DFT results

crystal  system  method  remark  result
5-layer stack of BN in Ab Ca Ab Bc Cb stacking  stacking order: bottom → top, anions: uppercase  rev-vdW-DF2  not checked against measurements  avg. ESP at layer 2 atoms minus avg. ESP at layer 1 atoms (bottom-up numbering) -103.0 mV; avg. ESP at layer 3 atoms minus avg. ESP at layer 2 atoms (bottom-up numbering) 137.8 mV; avg. ESP at layer 4 atoms minus avg. ESP at layer 3 atoms (bottom-up numbering) 138.1 mV; avg. ESP at layer 5 atoms minus avg. ESP at layer 4 atoms (bottom-up numbering) -24.3 mV
5-layer stack of WS2 in AbA CaC AbA BcB CbC stacking  stacking order: bottom → top, anions: uppercase  r2SCAN+rVV10  not checked against measurements  avg. ESP at layer 2 atoms minus avg. ESP at layer 1 atoms (bottom-up numbering) 60.6 mV; 2D electron density gained by layer 2 from layer 1 beneath it -1.74 ×10¹² cm⁻²; avg. ESP at layer 3 atoms minus avg. ESP at layer 2 atoms (bottom-up numbering) -54.5 mV; 2D electron density gained by layer 3 from layer 2 beneath it 1.72 ×10¹² cm⁻²; avg. ESP at layer 4 atoms minus avg. ESP at layer 3 atoms (bottom-up numbering) -55.6 mV; 2D electron density gained by layer 4 from layer 3 beneath it 1.70 ×10¹² cm⁻²
5-layer stack of MoS2 in AbA CaC BcB CbC BcB stacking  stacking order: bottom → top, anions: uppercase  HSE06 on r2SCAN+rVV10 geometries  not checked against measurements  avg. ESP at layer 2 atoms minus avg. ESP at layer 1 atoms (bottom-up numbering) 57.3 mV; avg. ESP at layer 3 atoms minus avg. ESP at layer 2 atoms (bottom-up numbering) 51.0 mV; avg. ESP at layer 4 atoms minus avg. ESP at layer 3 atoms (bottom-up numbering) -0.5 mV; avg. ESP at layer 5 atoms minus avg. ESP at layer 4 atoms (bottom-up numbering) -6.4 mV
5-layer stack of WSe2 in AbA BcB CaC AbA CaC stacking  stacking order: bottom → top, anions: uppercase  optB86b-vdW  not checked against measurements  avg. ESP at layer 2 atoms minus avg. ESP at layer 1 atoms (bottom-up numbering) -41.2 mV; avg. ESP at layer 3 atoms minus avg. ESP at layer 2 atoms (bottom-up numbering) -50.8 mV; avg. ESP at layer 4 atoms minus avg. ESP at layer 3 atoms (bottom-up numbering) -49.2 mV; avg. ESP at layer 5 atoms minus avg. ESP at layer 4 atoms (bottom-up numbering) 39.3 mV